Within r2SCAN+U, Fe2CeBa3O8 (space group No. 164) is found to have an AFM ordering temperature (T_N) of 12 K, a magnetic ordering temperature in the mean-field approximation of 19 K, a Curie–Weiss θ of 9.8 K, a spin-wave bandwidth of 4.0 meV, a maximum spin-wave velocity of 0.73 km/s and a velocity of the slowest spin waves of 0.35 km/s.

Within r2SCAN+U, ZnCrO5P (space group No. 15) is found to have an AFM ordering temperature (T_N) of 31 K, a magnetic ordering temperature in the mean-field approximation of 78 K, a Curie–Weiss θ of -77 K, a spin-wave bandwidth of 14 meV, a maximum spin-wave velocity of 7.1 km/s and a velocity of the slowest spin waves of 2.1 km/s.